Calculations on the aqueous conversion of [VOF3(H2O)]⁻ (distorted trigonal bipyramidal, doublet) to [VOF3(H2O)2]⁻ (octahedral, doublet) (balanced by liquid water) with LC-ωPBE-D3(BJ)/SMD//B3LYP-D4 with no outer waters (remark: not checked against measurements) yield a standard Gibbs energy difference (products − reactants) at 25 °C of 16.9 kJ mol⁻¹.

With ωB97M-V/SMD//B3LYP-D4 with no outer waters, we obtain for the aqueous conversion of [MoO2(C2H3O2)(OH)(H2O)2] (distorted octahedral, singlet, ligand bound by 1 carboxyl O) to [MoO2(C2H3O2)(OH)] (trigonal bipyramidal, singlet, ligand bound by 2 carboxyl O) (balanced by liquid water; ligand, in any protonation state: acetate) (remark: not checked against measurements) a standard Gibbs energy difference (products − reactants) at 25 °C of -4.8 kJ mol⁻¹.

With ωB97M-V/SMD//B3LYP-D4 with no outer waters, we obtain for the aqueous conversion of [Hf(HPO4)(OH)4(H2O)]²⁻ (octahedral, singlet, ligand bound by 1 phosphoryl O, protonated at phosphoryl O) to [Hf(HPO4)(OH)4]²⁻ (octahedral, singlet, ligand bound by 2 phosphoryl O, protonated at phosphoryl O) (balanced by liquid water; ligand, in any protonation state: phosphate) (remark: not checked against measurements) a standard Gibbs energy difference (products − reactants) at 25 °C of 4.6 kJ mol⁻¹.

With LC-ωPBE-D3(BJ)/SMD//B3LYP-D4 with no outer waters, we obtain for the aqueous conversion of [Sn(HO2)2(OH)2(H2O)2] (octahedral, singlet, ligand bound by 2 O, protonated at O ×2) to [Sn(HO2)2(OH)2(H2O)] (trigonal bipyramidal, singlet, ligand bound by 2 O, protonated at O ×2) (balanced by liquid water; ligand, in any protonation state: peroxide) (remark: not checked against measurements) a standard Gibbs energy difference (products − reactants) at 25 °C of 13.2 kJ mol⁻¹.